Simulation summary

| formula | symmetry | functional | result |
|---|---|---|---|
| Zr₂NiIn₅ | No. 136 | r2SCAN | elastic constant (C11) 151 GPa; elastic constant (C12) 53.6 GPa; elastic constant (C13) 65.0 GPa; elastic constant (C33) 149 GPa; elastic constant (C44) 62.3 GPa; elastic constant (C66) 41.7 GPa |
| ZnNiO₂ | No. 166 | r2SCAN+U | elastic constant (C11) 322 GPa; elastic constant (C12) 147 GPa; elastic constant (C13) 140 GPa; elastic constant (C33) 324 GPa; elastic constant (C44) 80.9 GPa; elastic constant (C14) -8.4 GPa |
| Ni2Mn3O8 | C2/m | r2SCAN+U | elastic constant (C11) 216 GPa; elastic constant (C12) 84.6 GPa; elastic constant (C13) 99.8 GPa; elastic constant (C22) 379 GPa; elastic constant (C23) 111 GPa; elastic constant (C33) 328 GPa |
| alpha-NbO2 | I41/a | r2SCAN | elastic constant (C16) -0.3 GPa |
| CaCr₆Ge₆ | No. 38 | r2SCAN | elastic constant (C44) 70.8 GPa; elastic constant (C55) 89.4 GPa; elastic constant (C66) 81.3 GPa |
| Y₂O₂S | No. 194 | r2SCAN | elastic constant (C11) 212 GPa; elastic constant (C12) 97.9 GPa; elastic constant (C13) 74.4 GPa; elastic constant (C33) 228 GPa; elastic constant (C44) 71.5 GPa |
| MgCo₃Ga₂ | No. 123 | r2SCAN | elastic constant (C11) 189 GPa; elastic constant (C12) 78.4 GPa; elastic constant (C13) 65.6 GPa; elastic constant (C33) 188 GPa; elastic constant (C44) 107 GPa; elastic constant (C66) 113 GPa |
| wittichenite-type Cu₃SbS₃ | - | r2SCAN | elastic constant (C11) 56.4 GPa; elastic constant (C12) 35.1 GPa; elastic constant (C13) 38.3 GPa; elastic constant (C22) 49.1 GPa; elastic constant (C23) 44.0 GPa; elastic constant (C33) 96.1 GPa |
| C₁₈H₂₀N₄NiO₆ | No. 2 | r2SCAN+rVV10 | elastic constant (C44) 10.1 GPa; elastic constant (C55) 5.0 GPa; elastic constant (C66) 11.9 GPa; elastic constant (C14) -1.0 GPa; elastic constant (C15) -2.0 GPa; elastic constant (C16) 3.2 GPa |
| Rb₂AgBr₃ | No. 62 | r2SCAN+rVV10 | elastic constant (C11) 23.8 GPa; elastic constant (C12) 16.2 GPa; elastic constant (C13) 12.9 GPa; elastic constant (C22) 28.5 GPa; elastic constant (C23) 11.9 GPa; elastic constant (C33) 28.8 GPa |
| ZrCr₂ | No. 63 | r2SCAN | elastic constant (C44) 40.5 GPa; elastic constant (C55) 54.6 GPa; elastic constant (C66) 34.6 GPa |
| CaCo2SiP | I4mm | r2SCAN | elastic constant (C11) 238 GPa; elastic constant (C12) 42.1 GPa; elastic constant (C13) 70.2 GPa; elastic constant (C33) 165 GPa; elastic constant (C44) 104 GPa; elastic constant (C66) 98.3 GPa |